DFT results

## polar o-HfO2 co-doped on the cation sublattice with Al (6.25%) and Mo (3.12%), zero stress, single Hf29Al2MoO64 SQS, single domain, axis 1 ∥ long axis, axis 3 ∥ P (fluorite reference)
HSE06 results
remark: not checked against measurements; uncertain, as one strain is very soft
piezoelectric charge constant d33: -3.1 pm/V
piezoelectric charge constant d31: -12.0 pm/V
piezoelectric charge constant d32: -0.6 pm/V
piezoelectric charge constant d15: -13.8 pm/V
piezoelectric charge constant d24: 5.7 pm/V

## polar o-Hf0.5Zr0.5O2 co-doped on the cation sublattice with Y (6.25%) and W (3.12%), zero stress, single Zr15Hf14Y2WO64 SQS, single domain, axis 1 ∥ long axis, axis 3 ∥ P (fluorite reference)
LDA results
remark: not checked against measurements
piezoelectric charge constant d33: -3.1 pm/V
piezoelectric charge constant d31: -1.4 pm/V
piezoelectric charge constant d32: -2.3 pm/V
piezoelectric charge constant d15: -1.8 pm/V
piezoelectric charge constant d24: 8.5 pm/V
film piezoelectric modulus d33,f under substrate clamping, along c: -4.41 pm/V